{"compound": "Zr5Ni4Al", "space_group": "P4/m, No. 83", "system": "r2SCAN-relaxed structure", "method": "r²SCAN", "average Fermi velocity [×10⁵ m/s]": 2.96}
{"compound": "SrPdGa3", "space_group": "Cmcm, No. 63", "system": "r²SCAN meta-GGA geometry, axes labelled b, a, c from longest to shortest", "method": "r²SCAN", "average Fermi velocity [×10⁵ m/s]": 7.25}
{"compound": "Hf3Ni2Si3", "space_group": "Cmcm", "system": "r2SCAN structure, axes a < b < c", "method": "r2SCAN+SOC", "average Fermi velocity [×10⁵ m/s]": 4.06}
{"compound": "BaSi2", "space_group": "P6/mmm", "system": "r2SCAN structure", "method": "r²SCAN", "remark": "the lattice has imaginary phonons at 295 K in one or more functionals", "average Fermi velocity [×10⁵ m/s]": 7.02}